Relaxed structures from a DFT study of the reaction RhF6* → RhF5* + F* on Si-terminated MnP-type RhSi(011) (axes b < a < c) precovered with 3.8 N(CH3)2 per nm²

They can include metastable forms and reference structures, such as a clean host or a free molecule. Learned potentials proposed many of the starting structures, and made any amorphous part.

A slab (C12H36N6Rh48Si48), relaxed in rev-vdW-DF2 with the first 48 atoms held:
150
Lattice="13.2151 0 0 -5.5688 11.9845 0 0 0 25" pbc="T T F"
Si 12.645 1.027 6
Si 5.431 1.414 6
Si 7.949 4.023 6
Si 0.735 4.41 6
Si 3.253 7.019 6
Si 9.255 7.406 6
Si -1.443 10.016 6
Si 4.559 10.403 6
Rh 10.353 0.718 6.726
Rh 1.421 2.201 6.726
Rh 5.657 3.714 6.726
Rh 9.94 5.197 6.726
Rh 0.961 6.71 6.726
Rh 5.244 8.194 6.726
Rh -3.735 9.707 6.726
Rh 0.548 11.19 6.726
Rh 3.475 0.243 6.992
Rh 7.711 1.756 6.992
Rh -1.221 3.239 6.992
Rh 3.015 4.752 6.992
Rh 7.298 6.235 6.992
Rh -1.681 7.748 6.992
Rh 2.602 9.231 6.992
Rh 6.838 10.744 6.992
Si 3.701 2.543 7.718
Si 9.702 2.93 7.718
Si -0.995 5.539 7.718
Si 5.006 5.926 7.718
Si 7.524 8.535 7.718
Si 0.31 8.922 7.718
Si 2.828 11.531 7.718
Si -4.386 11.918 7.718
Si 0.161 2.173 8.795
Si 6.162 2.559 8.795
Si 8.68 5.169 8.795
Si 1.466 5.556 8.795
Si 3.984 8.165 8.795
Si -3.23 8.552 8.795
Si -0.712 11.161 8.795
Si 5.289 11.548 8.795
Rh 6.848 0.35 9.521
Rh 11.084 1.863 9.521
Rh 2.152 3.346 9.521
Rh 6.388 4.859 9.521
Rh -2.544 6.343 9.521
Rh 1.692 7.856 9.521
Rh 5.975 9.339 9.521
Rh -3.004 10.852 9.521
Rh 4.232 1.394 9.71
Rh 8.437 2.929 9.729
Rh -0.457 4.389 9.723
Rh 3.737 5.927 9.714
Rh 8.061 7.386 9.708
Rh -0.962 8.919 9.712
Rh 3.364 10.386 9.715
Rh 7.563 11.914 9.709
Si 1.061 10.06 10.448
Si 9.12 0.708 10.475
Si 1.939 1.08 10.469
Si 4.414 3.717 10.475
Si 10.464 4.09 10.474
Si -0.287 6.713 10.469
Si 5.769 7.072 10.463
Si 8.248 9.701 10.471
Si 5.598 0.442 11.67
Si 11.702 0.785 11.666
Si 0.971 3.414 11.725
Si 6.946 3.814 11.716
Si 9.485 6.414 11.721
Si 2.259 6.792 11.718
Si 4.796 9.418 11.718
Si -2.445 9.793 11.721
Rh 3.298 0.159 12.19
Rh 7.692 1.564 12.239
Rh -1.385 3.172 12.224
Rh 3.02 4.567 12.212
Rh 7.135 6.168 12.187
Rh -1.682 7.564 12.211
Rh 2.458 9.15 12.174
Rh 6.854 10.558 12.198
Rh 0.704 1.14 12.432
Rh 4.993 2.611 12.429
Rh 9.209 4.147 12.436
Rh 0.307 5.618 12.426
Rh 4.515 7.125 12.41
Rh 8.821 8.593 12.428
Rh -0.172 10.114 12.439
Rh 4.146 11.627 12.495
Si 9.933 1.964 13.017
Si 1.83 11.288 13.012
Si 2.724 2.293 13.3
Si 5.219 4.941 13.284
Si -1.959 5.333 13.3
Si 0.493 7.924 13.295
Si 6.533 8.296 13.275
Si -4.187 10.922 13.293
H 7.161 3.526 14.852
H 4.512 9.488 14.928
H -2.135 9.772 14.894
N 2.543 2.423 15.032
H 0.725 3.479 14.958
N 5.518 4.835 15
N -2.114 5.405 15.037
H 1.486 5.891 14.958
H -2.378 7.487 15.032
N 0.834 7.883 15.003
N 6.322 8.42 15.003
N -3.966 10.795 15.022
H 11.286 3.329 15.33
H 7.971 7.179 15.345
H 0.467 9.935 15.292
H 4.391 1.468 15.35
H 4.038 6.276 15.356
H 7.473 11.86 15.39
C 6.629 4.125 15.606
C 5.308 9.235 15.645
C -2.746 10.307 15.636
C 1.467 3.135 15.693
C -2.36 6.647 15.743
C 1.229 6.672 15.69
C 3.615 2.009 15.916
C 11.069 4.242 15.903
C 4.721 5.621 15.918
C 7.392 7.958 15.866
C 0.731 9.038 15.873
C -4.849 11.504 15.929
H 5.719 10.18 16.048
H -2.133 11.13 16.05
H 7.353 4.83 16.063
H 8.091 8.768 16.142
H 1.85 4.014 16.245
H 0.428 6.28 16.347
H 9.883 6.611 16.271
H 2.114 6.864 16.325
H 1.222 0.395 16.378
H 0.946 2.488 16.426
H 4.09 2.875 16.41
H 6.28 3.44 16.403
H 10.079 4.126 16.389
H 1.691 9.228 16.394
H -1.58 6.842 16.504
H 4.848 8.682 16.488
H -2.976 9.611 16.466
H 4.114 4.981 16.588
H 5.358 6.259 16.556
H -0.05 8.891 16.645
H 3.236 1.34 16.713
H -1.388 4.333 16.705
H 6.984 7.525 16.798
H 8.036 10.848 16.756
